Simulation summary

Formula & Space group & Case & Theory & Remark & Result \\
\hline
reaction AlCpI2* → AlI2* + (Cp)* on Al/Sc-terminated Al3Sc(111) & - & - & harmonic transition-state theory on r²SCAN+rVV10//rev-vdW-DF2 & the same calculation in rev-vdW-DF2 missed its lab check on barriers & log10 of the forward rate coefficient in s⁻¹ at 200 °C 10.6; log10 of the forward rate coefficient in s⁻¹ at 300 °C 10.9; log10 of the forward rate coefficient in s⁻¹ at 400 °C 11.2; log10 k_b (s⁻¹ per site, unit coverages) at 300 °C 7.3; base-10 logarithm of the reactive sticking coefficient at 300 °C 0.0 \\
amorphous InGaZnO₄ generated with a cooling rate of 3 K/ps & - & O atom (bonded to 1 Ga and 2 Zn; 2.89 Å from the defect) at interstitial H (charge +1; as a hydroxyl; nearest metals Ga at 2.5 Å, Zn at 2.7 Å, Zn at 2.7 Å, In at 2.8 Å and Zn at 2.8 Å) & r²SCAN & such values missed their lab check; a learned potential made the glass & ¹⁷O quadrupole coupling C_Q (eQV_zz/h) 5.69 MHz; η (EFG) 0.24 \\
aqueous-phase deprotonation [Ce(OH)(H₂O)₇]²⁺ → [Ce(OH)₂(H₂O)₅]⁺ + H⁺ + H₂O & - & - & LC-ωPBE-D3(BJ)/SMD//B3LYP-D4 with no outer waters and a literature proton hydration energy & the same calculation in ωB97M-V/SMD missed its lab check; the method's mean absolute error on like measurements is 4.1 log units & −log₁₀ K_a (T = 25 °C) 10.8 \\
c-Si & - & iridium substitutional, charge state q = 0, spin S = 1/2, defect density 1×10²⁰ cm⁻³ & PBEsol (partly with r²SCAN force constants) + T-matrix and Boltzmann transport & the same calculation in r2SCAN missed its lab check; leaves out scattering by the defect's spin or reorientation; rough, as its electronic state depends on the k-points & lattice thermal conductivity at 300 K with a boundary scattering length of 20 nm 10.7 W m-1 K-1; lattice thermal conductivity at 300 K with a boundary scattering length of 100 nm 18.0 W m-1 K-1; lattice thermal conductivity at 300 K with a boundary scattering length of 1000 nm 24.1 W m-1 K-1 \\
Nb & Im-3m & Cu migration by the vacancy mechanism, on Nb's site, paired with a vacancy of Nb & RPBE on r²SCAN geometries & not checked against measurements & 3D migration barrier 0.94 eV; maximum saddle-point energy of the dopant-moving jumps, with the lowest dopant–vacancy pair as zero 0.94 eV; solute–vacancy binding energy (positive = attractive) 0.28 eV \\
monoclinic HfO2 & P21/c & Mn on Hf's site, net spin 4 μB at charge -1 and 5 μB at charge -2 & HSE06 + one-dimensional multiphonon theory & such values missed their lab check badly, and real capture can be far faster & electron trapping cross-section at 300 K, direct multiphonon mechanism, trap charge -1 before capture 1.1e-20 cm²; electron trapping cross-section at 150 K, direct multiphonon mechanism, trap charge -1 before capture 7.9e-22 cm²; electron trapping cross-section at 450 K, direct multiphonon mechanism, trap charge -1 before capture 6.5e-20 cm²; electron trapping coefficient at 300 K via direct multiphonon emission, trap charge state -1 prior to capture 1e-13 cm³/s; activation energy of the electron capture cross-section near 300 K, charge state -1 0.11 eV \\
anosovite-type Ta₃N₅ & - & ruthenium interstitial, atoms exchanged with reservoirs of the pure elements & rev-vdW-DF2 with HSE06 band edges & a lower state may be missing; not checked against measurements & formation energy for E_F in the middle of the band gap 1.12 eV; most stable charge state with the Fermi level at midgap 2 e \\
HfOsSi & Ima2 & r2SCAN structure, axes c < a < b & r²SCAN + Boltzmann transport with a constant mean free path & not checked against measurements & relative resistivity change in a transverse magnetic field (orbital effect, averaged over three axes, B times mean free path of 100 T nm) 1.8 %; relative resistivity change in a transverse magnetic field (orbital effect, averaged over three axes, B times mean free path of 1000 T nm) 40 %; orbital magnetoresistance with field parallel to current (average of three axes, B times mean free path = 100 T nm) 0.44 %; orbital magnetoresistance with field parallel to current (average of three axes, B times mean free path = 1000 T nm) 9.4 % \\
Si-N bond breaking in silicon nitride (modeled by the cluster Si(NH₂)₃-N(SiH₃)₂) by an aqueous HF/HOAc etchant & - & microsolvated by 3 additional H2O, c(preassociated etchant) = 1 mol/L, associative path & ωB97M-V/C-PCM//B3LYP-D4 & this method missed its lab check; in ωB97M-V/SMD it lies below a neighboring minimum, so is no barrier from that side & free energy of the hydrogen-transfer transition state TS2 with respect to the isolated reactants at 25 °C -34.1 kJ mol⁻¹; ΔG_TS4 relative to the sum of the isolated reactants (H transfer, T = 25 °C) -45.8 kJ mol⁻¹ \\
e + SnCl₂(pyridine) → SnCl₂⁻ + pyridine (dissociative attachment, gas phase) & - & py: pyridine & ωB97M-V//ωB97X-D3(BJ) & not checked against measurements & thermochemical reaction threshold ΔE(0 K) -0.59 eV \\
Ta single atom on defective free-standing 1H-MoTe₂ monolayer with one missing Mo atom & - & at its energetically most favourable site & r²SCAN+rVV10 & - & atom-to-midplane distance of the sheet 0.00 Å; Bader charge of Ta 1.31 e; atomic moment of tantalum by Hirshfeld analysis 0.07 Bohr magnetons; total spin magnetic moment 1 Bohr magnetons; r_min(Ta–Te) 2.75 Å \\
dissociation of Zn(O₂CH)⁺ into Zn⁺ and O₂CH in the gas phase & - & - & ωB97M-V//ωB97X-D3(BJ) & not checked against measurements & ΔE of dissociation at 0 K 3.34 eV \\
amorphous indium gallium zinc oxide with an atomic ratio of In:Ga:Zn = 3:1:1 & - & Ga atom (bonded to 4 O at 1.78 to 2.12 Å), undefected host, quenched structure no. 4 & r²SCAN & such values missed their lab check; a learned potential made the glass & nuclear quadrupole coupling constant C_Q of ⁷¹Ga 37.1 MHz; η (EFG) 0.63 \\
gaseous Cu(Me-amd) & - & Me-amd: N,N'-dimethylacetamidinate & ωB97X-D3(BJ) & - & net dipole moment 0.59 D \\
gaseous ZnMe(vinyl) & - & name: methyl(vinyl)zinc & ωB97M-V//ωB97X-D3(BJ) & - & E(cation, optimized) − E(cation, neutral geometry) -0.53 eV \\
amorphous Si4O5N2 & - & one CO2 molecule, at one cell's bottleneck, in a ring of 8 Si, 4 N and 4 O atoms, centred 1.93 Å from the nearest atom of the undisturbed glass, closest contact C to O 2.29 Å & r²SCAN on r²SCAN+rVV10 geometries & not checked against measurements; a learned potential made the glass; for the intact gas, which may also react with the glass & E_TS − E_gas for permeation (TS: highest point of the easiest path through the glass, gas: free-gas reference state) 3.13 eV; activation energy for diffusion, from the most stable site to the top of the easiest path through the glass 3.11 eV \\
Cl_i in a-Ga₂O₃ & - & relative to ½Cl₂ with E_F at the conduction band minimum, for a site whose q = -1 configuration is chloride, Cl bridging two Ga atoms at 2.35 and 2.55 Å & HSE06 & a learned potential made the glass; not checked against measurements; one site in one model & defect formation energy, q = -1 -0.60 eV \\
the gas-phase dissociative ionization e⁻ + Al(CF3)Cl → Al(CF3)⁺ + Cl + 2 e⁻ & - & - & B2GP-PLYP-D3(BJ)//ωB97X-D3(BJ) & not checked against measurements & thermochemical reaction threshold ΔE(0 K) 12.03 eV \\
organosilicate glass (SiCOH) with CH2 as a quarter of its bridges (modelled as Si32C16O48H32) & - & reaction Si-C + NH3 → Si-NH2 + H-C of one molecule with one Si-C bond, at one 1.86 Å bond picked for a low transition state, with the attacked Si bonded to 2 O and 2 C, and the leaving C to 2 H and 2 Si at angles of 105°, 106° and 126° to the bond, in the product & r²SCAN+rVV10 & the glass is a bond-switching model & Si–C distance (attacked atom to leaving atom) 3.47 Å; d(Si–N) between the attacked atom and the N from the molecule 1.71 Å; N(molecule)–H(transferred) distance 2.56 Å; distance d(C–H) between the leaving and transferred atoms 1.09 Å \\
cubic diamond (C) & - & zirconium interstitial, ground-state configuration along the migration path & DD-r²SCAN & depends on the cell's size; the same calculation in r2SCAN missed its lab check & minimum principal component of the elastic dipole tensor for q = 0 (positive = expansive) 54.1 eV; median of the three elastic dipole tensor eigenvalues for the defect with charge 0 (positive when the crystal tends to expand) 63.8 eV; highest principal component of the elastic dipole tensor, P_max (charge state 0, positive for expansion of the host) 125.4 eV \\
180° polarization domain wall on (112̄0) in wurtzite-structure AgI & - & armchair-type inversion domain boundary (IDB) & r²SCAN+rVV10 & not checked against measurements; small changes of the gap are unreliable & calculated E_gap (of a single domain, on the supercell's k-mesh) 1.79 eV; calculated E_gap (with the walls, on the supercell's k-mesh) 1.75 eV; valence band maximum referenced to the monodomain VBM -0.04 eV; conduction-band edge shift relative to a single domain -0.08 eV \\
gaseous Rh(acac)⁺ & - & doublet, cation of: (acetylacetonato)rhodium & ωB97X-D3(BJ) & - & center-to-ligand Rh-O separation 1.907 Å; angle O-Rh-O 98 ° \\
gaseous MoH(N(CH3)2)3 & - & - & ωB97M-V//ωB97X-D3(BJ) & - & ground-state spin multiplicity 3 \\
gaseous CoCl2(PH3) & - & - & r²SCAN-D4//PBE0-D3(BJ) & - & quartet-to-broken-symmetry-doublet energy difference 24.1 kJ mol⁻¹ \\